{"formula": "gas-phase metathesis [Pt(acac)2] + AlH₃ → [PtH(acac)] + AlH₂(acac)", "case": "acac: acetylacetonate", "xc": "ωB97X-D3(BJ)", "ΔS of reaction at 1 bar and 298 K [J/(mol K)]": 69.3, "vibrational zero-point term in ΔrH [kJ/mol]": 3.4}
{"formula": "gas-phase oxidative addition Rh(MeCp) + SiH2Cl2 → Rh(SiH2Cl)(MeCp)Cl", "xc": "ωB97X-D3(BJ)", "ΔS of reaction at 1 bar and 298 K [J/(mol K)]": -178.1, "vibrational zero-point term in ΔrH [kJ/mol]": 5.9}
{"formula": "formation of SiH₂CH₃ and HBr from SiH₃CH₃ and a free Br atom via gas-phase abstraction", "xc": "ωB97X-D3(BJ)", "ΔS of reaction at 1 bar and 298 K [J/(mol K)]": 36.1, "vibrational zero-point term in ΔrH [kJ/mol]": -9.5}
{"formula": "gas-phase addition MoO2(acac)2 + H2 → Mo(acac)2(OH)2", "case": "acac: acetylacetonate", "xc": "ωB97X-D3(BJ) (ωB97X-V for some structures)", "ΔS of reaction at 1 bar and 298 K [J/(mol K)]": -99.6, "vibrational zero-point term in ΔrH [kJ/mol]": 25.3}
{"formula": "the gas-phase reaction Al(CH3CH(CH3)O)(CH3)2 + Si(OH)(CH3)(OSiH3)2 → Al(OSi(CH3)(OSiH3)2)(CH3CH(CH3)O)(CH3) + CH4", "case": "second reactant: a molecular model of a silanol beside a methyl; surface modeled: a low-k organosilicate", "xc": "ωB97X-D3(BJ)", "remark": "the new group bends back onto the metal, which a surface may not allow", "ΔS of reaction at 1 bar and 298 K [J/(mol K)]": -115.5, "vibrational zero-point term in ΔrH [kJ/mol]": 8.1}
{"formula": "gas-phase oxygen atom transfer (OAT) reaction of RuOF₄ with CO forming RuF₄ and CO₂", "xc": "ωB97X-D3(BJ)", "ΔS of reaction at 1 bar and 298 K [J/(mol K)]": 21.9, "vibrational zero-point term in ΔrH [kJ/mol]": 4.5}
{"formula": "oxidative addition Mo(CO)₅(g) + CH₃CH₂I(g) → Mo(C₂H₅)I(CO)₅(g)", "xc": "ωB97X-D3(BJ)", "remark": "a species has a lower, rearranged form", "ΔS of reaction at 1 bar and 298 K [J/(mol K)]": -166.7, "vibrational zero-point term in ΔrH [kJ/mol]": 2.7}
{"formula": "the gas-phase silylation InF3 + SiH4 → In(SiH3)F2 + HF", "xc": "ωB97X-D3(BJ)", "ΔS of reaction at 1 bar and 298 K [J/(mol K)]": 13.4, "vibrational zero-point term in ΔrH [kJ/mol]": 2.7}
{"formula": "ligand-exchange pathway from MoOF₄ + BH₃ to MoH(O)F₃ + BH₂F in the gas phase", "xc": "ωB97X-D3(BJ)", "ΔS of reaction at 1 bar and 298 K [J/(mol K)]": 29.4, "vibrational zero-point term in ΔrH [kJ/mol]": 4.3}
{"formula": "ligand-exchange pathway from SiBr₄ + AlH₃ to SiHBr₃ + AlH₂Br in the gas phase", "xc": "ωB97X-D3(BJ)", "ΔS of reaction at 1 bar and 298 K [J/(mol K)]": 30.7, "vibrational zero-point term in ΔrH [kJ/mol]": 8.3}
{"formula": "gas-phase reaction Hf(CH3O)3Cp + Si(OH)(CH3)(OSiH3)2 → Hf(OSi(CH3)(OSiH3)2)(CH3O)3 + CpH", "case": "second reactant: a molecular model of a silanol beside a methyl; surface modeled: a low-k organosilicate", "xc": "ωB97X-D3(BJ)", "ΔS of reaction at 1 bar and 298 K [J/(mol K)]": -34.1, "vibrational zero-point term in ΔrH [kJ/mol]": 1.4}
{"formula": "the gas-phase abstraction Ni(tmeda)Cl2 + OH → Ni(CH3N(CH3)CH2CHN(CH3)CH3)Cl2 + H2O", "case": "tmeda: tetramethylethylenediamine", "xc": "ωB97X-D3(BJ)", "remark": "spin-contaminated", "ΔS of reaction at 1 bar and 298 K [J/(mol K)]": 23.3, "vibrational zero-point term in ΔrH [kJ/mol]": -3.0}
{"formula": "the gas-phase reaction Si(CH3)3(OCH3) + Si(OH)(OSiH3)3 → Si(OH)(CH3)3 + Si(OCH3)(OSiH3)3", "case": "second reactant: a molecular model of a lone silanol; surface modeled: silica", "xc": "ωB97X-D3(BJ)", "ΔS of reaction at 1 bar and 298 K [J/(mol K)]": -0.6, "vibrational zero-point term in ΔrH [kJ/mol]": -0.2}
{"formula": "the gas-phase protolysis Ni(CH2CHCH2)2 + N2H4 → Ni(CH2CHCH2)(NH2NH) + CH3CHCH2", "xc": "ωB97X-D3(BJ)", "ΔS of reaction at 1 bar and 298 K [J/(mol K)]": 22.1, "vibrational zero-point term in ΔrH [kJ/mol]": -0.8}
{"formula": "abstraction reaction RhCl₃ + CH₃ → RhCl₂ + CH₃Cl in the gas phase", "xc": "ωB97X-D3(BJ)", "remark": "a ground state's spin is unsure", "ΔS of reaction at 1 bar and 298 K [J/(mol K)]": -3.9, "vibrational zero-point term in ΔrH [kJ/mol]": 17.9}
{"formula": "the gas-phase ligand exchange ZnCl2 + Al(C2H5)3 → Zn(C2H5)Cl + Al(C2H5)2Cl", "xc": "ωB97X-D3(BJ)", "ΔS of reaction at 1 bar and 298 K [J/(mol K)]": 19.7, "vibrational zero-point term in ΔrH [kJ/mol]": 3.1}
{"formula": "the gas-phase reaction HfCpCl3 + Si(OCH3)(OSiH3)3 → Hf(CH3O)CpCl2 + SiCl(OSiH3)3", "case": "second reactant: a molecular model of a methoxy group; surface modeled: silica", "xc": "ωB97X-D3(BJ)", "ΔS of reaction at 1 bar and 298 K [J/(mol K)]": 3.9, "vibrational zero-point term in ΔrH [kJ/mol]": -2.3}
{"formula": "the gas-phase silylation RhCl(PF3)2 + Si2H6 → Rh(SiH3)(PF3)2 + SiH3Cl", "xc": "ωB97X-D3(BJ)", "ΔS of reaction at 1 bar and 298 K [J/(mol K)]": 1.1, "vibrational zero-point term in ΔrH [kJ/mol]": 1.8}
{"formula": "gas-phase oxidative addition NbCp(CO)3 + HCl → NbHCpCl(CO)3", "xc": "ωB97X-D3(BJ)", "ΔS of reaction at 1 bar and 298 K [J/(mol K)]": -147.5, "vibrational zero-point term in ΔrH [kJ/mol]": 6.2}
{"formula": "oxidative addition Co(CH₂CHCH₂)(CO)₂(g) + NH₃(g) → CoH(CH₂CHCH₂)(NH₂)(CO)₂(g)", "xc": "ωB97X-D3(BJ)", "remark": "a species has a lower, rearranged form", "ΔS of reaction at 1 bar and 298 K [J/(mol K)]": -154.8, "vibrational zero-point term in ΔrH [kJ/mol]": 3.5}
{"formula": "abstraction reaction Ga(CH₃)₃ + CH₃ → Ga(CH₂)(CH₃)₂ + CH₄ in the gas phase", "xc": "ωB97X-D3(BJ)", "ΔS of reaction at 1 bar and 298 K [J/(mol K)]": -2.0, "vibrational zero-point term in ΔrH [kJ/mol]": 6.7}
{"formula": "gas-phase abstraction Co(tmeda)Cl2 + SiH3 → Co(tmeda)Cl + SiH3Cl", "case": "tmeda: tetramethylethylenediamine", "xc": "ωB97X-D3(BJ)", "ΔS of reaction at 1 bar and 298 K [J/(mol K)]": 12.9, "vibrational zero-point term in ΔrH [kJ/mol]": 5.9}
{"formula": "gas-phase reaction HF + Si(NH2)4 → NH3 + SiF(NH2)3", "case": "second reactant: a molecular model of an amino group; surface modeled: silicon nitride", "xc": "ωB97X-D3(BJ)", "ΔS of reaction at 1 bar and 298 K [J/(mol K)]": 26.5, "vibrational zero-point term in ΔrH [kJ/mol]": 2.1}
{"formula": "the gas-phase addition MoOCl4 + HI → Mo(OH)Cl4I", "xc": "ωB97X-D3(BJ)", "ΔS of reaction at 1 bar and 298 K [J/(mol K)]": -135.4, "vibrational zero-point term in ΔrH [kJ/mol]": 14.3}